Computed values

We ran HSEsol on a (100) slab of PaSb$_2$ (thickness t ≈ 9 Å) and found that its computed smallest direct gap is 0.292 eV. When magnesium at the sodium position in NaMnO$_2$ [P2/c] (1 out of 8) is calculated with PBE (remark: doubtful), the net spin moment of the cell is 0.426 μB and the largest spin moment on one atom is 3.669 μB. We ran rev-vdW-DF2 on a 2D sheet of MnBi$_2$S$_4$ [R$\bar{3}$m] (2L) and found that its net magnetic moment is 0.71 μB per atom. When the (11-20) surface of PbSnSTe [R3m] (4.4 Å film) is calculated with PBE, the surface energy is 0.13 J/m². We ran PBE on Br substituting for Te (next to 1 Al and 2 In) in a sheet of In2Al2Se3Te3 (1 in 6) and found that its lattice constant a is 3.925 Å, its lattice constant b is 7.157 Å, its height between the outermost atoms is 7.033 Å, its mean distance from the doped site to its 3 nearest neighbours is 3.054 Å and its change in area per atom is -0.893 %. When Sc$_4$InGa$_2$AlN$_8$ [Cm] is calculated with PBEsol, the formation energy is -1.19 eV per atom. When monoclinic InGaO$_3$(100) surface (19.1 Å thin film) is calculated with PBEsol+D3, the ionization potential is 6.78 eV. When Cs3RbO4 [C2] is calculated with RPBE, the hole mass (harmonic mean over directions) is 2.528 m_e, the highest zone-centre vibration of the computed cell is 739.0 cm⁻¹ and the energy of mixing from CsO and RbO in the Immm structure is 3.617 meV/atom. When Ag$_2$IBr(100) surface [P4/nmm] (4.3 Å thin film) is calculated with PBE+D3(BJ), the electron affinity is 3.65 eV. When alpha-quartz GeO$_2$(0001) surface [P3$_1$21] (7.6 Å thin film) is calculated with LDA (remark: doubtful: it includes the strain energy of another functional's geometry), the surface energy is 0.87 J/m². We ran r2SCAN+rVV10 on a sheet of ScGeBiTe4 [R3m] (1 layer) and found that its computed band gap is 1.04 eV. When the (001) surface of GaAlS3 [C2/m] (13.8 Å film) is calculated with LDA (remark: doubtful: it includes the strain energy of another functional's geometry), the surface energy is 0.83 J/m². When Be substituting for P in a sheet of MnPTe3 (1 in 6) is calculated with PBE, the density of states within about 0.4 eV of the Fermi level is 0.527 states/eV per atom, the spin polarisation near the Fermi level is 34.14 %, the net spin moment of the cell is 22.9 μB and the largest spin moment on one atom is 3.674 μB. When a neutral In vacancy (8-fold site) in Ni3In2S2 [R-3m] (28-atom cell, from the pure elements) is calculated with SevenNet-0 (machine-learned potential), the formation energy is 1.25 eV. When the V_N^× defect (site 3 of 4) in InGaAl2N4 [Pm, monoclinic] (supercell size: 32 atoms) is calculated with PBEsol (remark: doubtful), the net spin moment of the cell is 0.190 μB and the largest spin moment on one atom is 0.028 μB. When the (110) surface of Ti2CN [P4/mmm] (10.7 Å film) is calculated with r2SCAN, the surface energy is 1.60 J/m². When bismuth at the tellurium position (site 4 of 5) in Zr$_3$STe$_5$ [P3m1] (1 out of 20) is calculated with SevenNet-l3i5 (machine-learned potential) (remark: doubtful: it includes the strain energy of another functional's geometry), the substitution energy is 1.86 eV. We ran PBEsol on VCo$_2$Sn(110) surface [Fm$\bar{3}$m] (4.3 Å thin film) and found that its density of states within about 0.2 eV of the Fermi level is 1.201 states/eV per atom, its spin polarisation near the Fermi level is -0.60 % and its largest spin moment on one atom is 0.500 μB. We ran MACE-MPA-0 (machine-learned potential) on InAl$_2$Ga$_3$N$_6$ [Cm] and found that its volume is 12.0 Å³ per atom. When PtPd2Bi3 [R-3c] is calculated with PET-OMat-S (machine-learned potential), the volume is 23.4 Å³ per atom. We ran PBE on barite-type BaSeO$_4$(100) surface (4.6 Å thin film) and found that its electron affinity is 2.99 eV. When PdPt3 [Pm-3m] is calculated with PBE, the shear modulus (Hill average) is 59.09 GPa, the Young's modulus (Hill average) is 163.3 GPa, the highest zone-centre vibration of the computed cell is 196.3 cm⁻¹, the Poisson's ratio (Hill average) is 0.382, the longitudinal speed of sound in a polycrystal is 4.081 km/s and the transverse speed of sound in a polycrystal is 1.786 km/s. We ran HSE06@PBE on the (11-20) surface of MgHg2S3 [P3m1] (8.2 Å film) and found that its ionization potential is 6.51 eV. We ran SevenNet-0 (machine-learned potential) on a neutral niobium antisite on the tantalum site (site 3 of 5) in Ta$_5$NbN$_6$ [Pm] (24-atom supercell, referenced to the pure elements) and found that its formation energy is 0.15 eV.